Computed values

Calculations on the breakup of surface-bound HCOOH into adsorbed HCO and OH fragments on the (111) face of rhodium already carrying 3.0 PF3 per square nanometer (slab area 1.01 × 10⁻¹⁴ cm² per cell) with harmonic transition-state theory on optB88-vdW//rev-vdW-DF2 (remark: the same calculation in rev-vdW-DF2 missed its lab check on clean surfaces' barriers; the barrier may be too high, as the path starts above the reactants' lowest state; any barrier to entering the layer is left out) yield a log10 of the reaction probability per collision from the gas (300 °C, if the layer doesn't block it) of -1.8. Calculations on interstitial C near the interface of SiO2 on 4H-SiC(1-100) (1.1 Å into the amorphous SiO2 from interface 1, bonded to 1 C + 1 O at charge +2, bonded to 1 O + 2 Si at charge -2) with TASK (remark: one site in one model; includes a wider rearrangement of the stack; its rebonding leaves an atom further out short of a bond; the defect moves or rebonds away from this site; its depth differs with its charge; the same calculation in HSE06 missed its lab check) yield an effective correlation energy U (charge +1) of 2.85 eV and an effective correlation energy U (charge 0) of -0.03 eV. Calculations on a •N≡Ga3 dangling bond with the N replaced by Se, near the interface of SiO2 on polar-face GaN (N-face GaN(000-1)/SiO2, interface no. 2, 1.0 Å on the GaN side) with TASK (remark: one site in one model; shallow levels aren't counted) yield a stable charge across the gap of GaN of 0.00 e. With r²SCAN molecular dynamics, we obtain for the recoil ejection of Hf from the surface of (-111) surface of monoclinic HfO2, originally clean, then Cl-substituted (O replaced by 2 Cl, 0.8 per nm²) (outward normal kick of 25.53 eV, Hf site with 5 Hf-O and 2 Hf-Cl bonds to the surface, 1.77 Å down from the uppermost atom, 1.31 nm² surface cell at 0 K, one trajectory) a gain in potential energy (at 9.94 fs) of 1.75 eV, a gain in potential energy (at 21 fs) of 4.99 eV, a gain in potential energy (at 33.33 fs) of 7.36 eV, a gain in potential energy (at 44.9 fs) of 9.55 eV, a gain in potential energy (at 61.12 fs) of 13.20 eV and a gain in potential energy (at 80.46 fs) of 14.67 eV.